Computed values

compound, case, method, remark, weakening of adsorption relative to the clean surface (positive if weaker) [eV]
Mo(CO)6 adsorbed on Mo(321) precovered with 10.8 H per nm², 1.67 nm² cell, optB88-vdW//rev-vdW-DF2, the same calculation in rev-vdW-DF2 missed its lab check on clean surfaces; it may split as it lands; an adsorbed state may be short-lived, 1.85
CHOH adsorbed on the (0001) surface of Ru precovered with 1.3 chd per nm², "1.59 nm² cell, chd: 1,3-cyclohexadiene", optB88-vdW//rev-vdW-DF2, the same calculation in rev-vdW-DF2 missed its lab check on clean surfaces; an adsorbed state may be short-lived; the search may have missed a lower arrangement of the layer; the clean surface's cell may differ in width, 0.01
Ni(CO)4 adsorbed on Al/Ni-terminated NiAl(110) precovered with 22.4 Ni per nm², 0.94 nm² cell, RPBE//rev-vdW-DF2, the same calculation in rev-vdW-DF2 missed its lab check on clean surfaces; the surface itself rearranges; an adsorbed state may be short-lived; it may split as it lands, -1.11
CH3O adsorbed on the Ir(211) surface with 1.6 preadsorbed EtCp ligands per nm², periodic surface cell of 1.82 square nanometres, optB88-vdW//rev-vdW-DF2, the same calculation in rev-vdW-DF2 missed its lab check on clean surfaces; the clean surface's cell may differ in width, 0.07